LDA run on In3P2Sb (P3m1), Te dopant on a P site (site 1 of 2), 1 in 8 finished: lattice constant a = 4.332 Å, lattice constant c = 10.55 Å, mean distance from the doped site to its 4 nearest neighbours = 2.870 Å, change in volume per atom = 3.502 %
PBE run on Ba2TiSnO6 (Pmm2), vanadium dopant on a Ti site, 1 in 4 finished: lattice constant a = 4.097 Å, lattice constant b = 8.144 Å, lattice constant c = 4.173 Å, mean distance from the doped site to its 5 nearest neighbours = 1.962 Å, change in volume per atom = -0.131 %